- Hg3ZnS3Se in Pm: Stillinger-Weber (force field) lowest optical-branch frequency at the BZ center (negative for an imaginary mode) 56.36 cm⁻¹
- PdP2 in C2/c, +0.5% biaxial strain in the (001) plane: DFT (LDA) lowest optical-branch frequency at the BZ center (negative for an imaginary mode) 117.8 cm⁻¹